* ZrO2 in P42/nmc, +3% uniaxial strain along [110], other dimensions held: GW (G0W0@LDA) calculated band gap 5.40 eV [measured: unstrained ZrO2 (tetragonal, P42/nmc): band gap 5.8 eV]
* InAlPAs in P3m1, (0001) biaxial strain, ε = +1.5%: PBE+D3(BJ) calculated band gap 1.10 eV